First-principles data

- α-cristobalite SiO$_{2}$ (101) with silanol number α$_{OH}$ = 4.9 nm⁻² (single silanols), O atom (in C7H12HfNO2; bonded to O and Hf) of the adsorbed product of the step O-Hf(C5H5)(NMe2)2* + H2O2 → O-Hf(C5H5)(NMe2)(OOH)* + HNMe2 (earlier: HfCp(NMe2)3 binds at O-H and loses NMe2 as HNMe2), adsorption density 0.61 nm⁻²: r²SCAN ΔSCF on r²SCAN+rVV10 geometries (remark: not checked against measurements; the product may have lower forms; less sure, as electrons probably drifted into a level that the hole pulls down) BE(O 1s) − BE(O 1s of O bonded to H and O in gaseous H$_{2}$O$_{2}$) -3.03 eV, final-state (screening) part of the O 1s shift (relative to O bonded to H and O in gaseous H2O2) -2.65 eV
- MoO$_{2}$(HBr)(NH$_{2}$)(ads) on β-Mo$_{2}$N(001) (Mo/N-term.): optB88-vdW//rev-vdW-DF2 (remark: the same calculation in rev-vdW-DF2 missed its lab check; some starts fell apart, so it may be short-lived) E$_{form}$ (ref. Mo(s), HBr(g), NH$_{3}$(g), H$_{2}$O(g), H$_{2}$(g)) -3.89 eV